Computed values

Q: What does r2SCAN give for cubic MgPdCuGa (space group F$\bar{4}$3m)?
A: The number of 4d electrons per palladium atom in filled states is 9.5, the occupied Pd 4d band center relative to the Fermi level is -3.59 eV, the number of 3d electrons per copper atom in filled states is 9.8, the occupied Cu 3d band center relative to the Fermi level is -3.34 eV, the number of 4s electrons per gallium atom in filled states is 1.3 and the occupied Ga 4s band center relative to the Fermi level is -7.10 eV.

Task: estimate the HSE06 result for Mn3VSb2(PO4)6 (space group R3).
Answer: calculated minimum vertical gap between the valence and conduction bands 1.77 eV and calculated E$_{g}$ (with SOC) 1.72 eV

Q: What does r2SCAN give for rhombohedral HfCu$_{2}$Au$_{2}$ (space group R$\bar{3}$m)?
A: The interband ε$_{2}$ at 0.5 eV is 27, the interband ε$_{2}$ at 0.75 eV is 26, the interband ε$_{2}$ at 1 eV is 22, the interband ε$_{2}$ at 1.25 eV is 18, the interband ε$_{2}$ at 1.5 eV is 13 and the interband ε$_{2}$ at 2 eV is 15.

Task: estimate the r²SCAN+rVV10 result for triclinic C$_{15}$H$_{20}$ClNO$_{3}$ (space group P$\bar{1}$).
Answer: CBM effective mass 8.90 m_e

Q: What does r2SCAN give for PdPt2Ag (space group P4/mmm)?
A: The cell volume per atom is 16 A^3/atom.

Q: What does r2SCAN give for orthorhombic Ba$_{2}$Ir$_{3}$Al$_{9}$ (space group Cmcm)?
A: The resistivity–mean free path product along the worst axis is 146 ×10⁻¹⁶ Ω m².

Q: What does r2SCAN give for Ca10(CO3)(PO4)6 (space group P1)?
A: The ΔE$_{f}$ is -3.1 eV atom⁻¹.

Q: What does r²SCAN+U shifted to the HSE06 gap give for triclinic Sr$_{3}$Ca$_{5}$Mn$_{5}$Ti$_{3}$O$_{24}$ (space group P1)?
A: The calculated onset energy in excess of the band gap E$_{g}$ is 0.19 eV, the direct absorption edge (α = 10 μm⁻¹) is 2.83 eV, the coefficient of direct absorption for 589 nm light is 0.00 per μm and the ideal solar cell efficiency for a 0.5 μm thick absorber with direct absorption only is 12.3 %.

Task: estimate the r2SCAN result for tetragonal CaZnGa$_{3}$ (space group I4mm).
Answer: unsigned quadrupole coupling constant (QCC) of Zn 10.5 MHz and highest-frequency Zn NQR line 3.14 MHz

Task: estimate the r²SCAN+rVV10 result for tetragonal GaGe$_{2}$Bi (space group I$\bar{4}$2d).
Answer: ΔE$_{f}$ 0.1 eV atom⁻¹

Task: estimate the r2SCAN result for tetragonal RuIr$_{5}$ (space group P4/mmm).
Answer: CIELAB lightness L* 89, CIELAB a* 1, b* (CIELAB color) 0.00 and chroma C* 1

Q: What does HSE06 give for tetragonal Sr$_{3}$TiVO$_{7}$ (space group I4mm)?
A: The calculated band gap E$_{g}$ is 2.0 eV.

Q: What does r²SCAN+rVV10 give for RbLiHgSe2 (space group I-4m2)?
A: The cell volume per atom is 26 A^3/atom.

Q: What does r²SCAN+U shifted to the HSE06 gap give for Ba2CrO3Cl (space group P4/nmm)?
A: The real part of the refractive index at 589 nm with the electric field perpendicular to c is 2.05 and the n (E ∥ c, λ = 589 nm) is 2.01.

Q: What does r2SCAN give for Sc2Rh4ZnAl (space group P4/mmm)?
A: The density of states at the Fermi level is 0.32 per eV per atom.

Task: estimate the r²SCAN+rVV10 result for triclinic C$_{15}$H$_{10}$F$_{3}$N$_{5}$O$_{2}$ (space group P$\bar{1}$).
Answer: electron effective mass at 16° from the normal to the ac plane 2.5 m_e and m$_{e}$* at 15° from a 4.7 m_e